Calculated properties

Within r2SCAN meta-GGA, CdIr2Se4 (space group Fd-3m) is found to have an ε∞ (r2SCAN) of 12.15.
tungsten monoboride (space group Pnma) was studied in PBEsol, harmonic, where its softest optical mode frequency at q = 0 in GGA-PBEsol (negative if unstable) equals 90 1/cm, its ω_max(Γ) (PBEsol, no NAC) equals 699 1/cm, its lowest phonon frequency at cell-doubling q-points (PBEsol, negative if imaginary) equals 28 1/cm, its PBEsol minimum phonon frequency ω_min (negative if imaginary, otherwise set to 0) equals 0 1/cm, its highest phonon frequency calculated with PBEsol equals 713 1/cm and its average phonon frequency (PBEsol) equals 362 1/cm.
Li3Ti4O8 (space group P-4m2) (wavelength: 555, thickness: 200) was studied in DFT (PBEsol), where its minimum principal-axis plasma energy ħω_p,min equals 0.90 eV, its ratio of the second-largest to the largest principal plasma energy equals 1, its photon-energy span of the optically clear window above the lowest-lying plasmon mode equals 0.58 eV, its reflectance (555 nm) equals 9 %, its quasi-static Q_LSPR (−ε1/ε2) at 555 nm equals 0.00 and its L* equals 44.
BaLa3LuSi3O13 (space group P63) was studied in r2SCAN meta-GGA, where its total magnetic moment per atom equals 0.00 μ_B/atom.
Ga3S4 (space group Fd-3m) was studied in r2SCAN meta-GGA, where its mean atomic volume equals 19.1 Å³ per atom.
Within Boltzmann equation in PET-MAD, on a structure that the potential relaxed and DFT didn't, Cu2MgGeTe4 (space group I-42m) (temperature: 300) is found to have a mean lattice thermal conductivity κL at 300 K (BTE, machine learning potential) of 7.65 W m⁻¹ K⁻¹, a lattice thermal conductivity (LTC) along the highest-LTC direction, MLFF-based BTE, 300 K of 7.84 W m⁻¹ K⁻¹, a lattice thermal conductivity along the least conductive direction at 300 K (BTE, machine-learned potential) of 7.27 W m⁻¹ K⁻¹, an anisotropy factor κ_lat(max)/κ_lat(min) at T = 300 K from the BTE with MLIP force constants of 1.08, a mean lattice contribution to the thermal conductivity at 300 K with all elements monoisotopic (Boltzmann equation, machine-learnt potential) of 7.83 W m⁻¹ K⁻¹ and a MLIP-BTE average phonon linewidth normalized by frequency at 300 K of 1.16 %.
Within r2SCAN, with independent particles, TaW2GeSi5 (space group C2) is found to have an extinction coefficient k of the film at 365 nm of 2.43 and a film RI at 365 nm of 4.02.
Within r2SCAN meta-GGA, Sr2LaGeN (space group Pnma) is found to have a total magnetic moment per atom of 0.00 μ_B/atom.